Crystal & Space group & Case & Method & Remark & Result \\
\hline
wurtzite AlN & P6$_3$mc, No. 186 & complex of gallium incorporated on the aluminum sublattice and an aluminum-site vacancy, charge state -2, total spin 1/2, point group approx. Cs & DD-PBE0 on HSE06 geometries & - & sum of Al atomic spin populations 0.00 electrons; sum of Ga atomic spin populations 0.00 electrons; sum of N atomic spin populations 1.00 electrons \\
PtAl$_2$ & Fm$\bar{3}$m, No. 225 & fluorite structure, equibiaxial tensile strain in the (100) plane, relaxed along the plane normal & r²SCAN & not checked against measurements; in r2SCAN an instability sets in before the peak & theoretical strength σ$_{th}$ under biaxial loading (first maximum of true stress vs. strain) 23.8 GPa; nominal equibiaxial strain at the stress maximum 24 %; ideal biaxial strength normalised to the biaxial modulus (σ$_{max}$/M) 0.147 \\
bare Cu(111) slab & - & surface Cu atom (bonded to 9 Cu, and to N of the adsorbate; level with the adsorbate-free surface's top heavy atom) beside intact adsorbed Co(CO)3(NO), at a coverage of 1.14/nm² & r2SCAN+rVV10 & - & Cu-Cu bond length (min) 2.49 Å; max. Cu-Cu bond distance 2.64 Å; surface–adsorbate Cu–N bond length 1.96 Å \\
the aqueous oxidation of the Si-H bond of SiH2(GeH3)-H (a cluster model of SiGe) by peracetic acid & - & 3 further explicit waters, etchant at 1 mol/L, an alternative to the lowest path found, one-step oxidation & ωB97M-V/C-PCM//B3LYP-D4 & this method missed its lab check & activation free energy at 25 °C (largest rise from the reactants or any earlier minimum) 146.4 kJ/mol \\
hydroxylated rutile SnO$_2$ (110) surface with terminal and bridging OH densities of 4.7 and 4.7 nm⁻² respectively & - & reaction O-H* + SnMe(NMe2)3 → O-Sn(NMe2)3* + CH4 (first ligand exchange), surface cell area 1.29 nm² & RPBE//r2SCAN+rVV10 & r2SCAN+rVV10 missed its lab check on barriers; a barrierless path may exist; a lower path may exist; charge probably enters the slab's conduction band, so it's sensitive to the k-mesh and method; sensitive to the slab's thickness & activation barrier from the adsorbed state 2.02 eV; max(E$_j$ − E$_i$) over all states i and later states j of the reaction path, including the desorbed state 2.47 eV \\
gas-phase dissociative electron attachment e⁻ + BCpMe2 → BMe2 + Cp⁻ & - & - & ωB97M-V//ωB97X-D3(BJ) & not checked against measurements & minimum energy thermochemically required for the reaction at 0 K 1.90 eV \\
bare Co(0001) slab & - & Cl atom (bonded to 3 Co of the surface) of the adsorbed product of the step TaCl5 → TaCl4* + Cl*, at a coverage of 1.19/nm² & PBEsol ΔSCF on r2SCAN+rVV10 geometries & its lab check passed, but had no case like this; the product may have lower forms & Cl 2p3/2 core-level binding energy relative to E$_F$ (calibrated against one experimental peak) 198.65 eV \\
gaseous MoH(CH3)I4 & - & - & ωB97X-D3(BJ) & - & electric dipole magnitude 1.74 D \\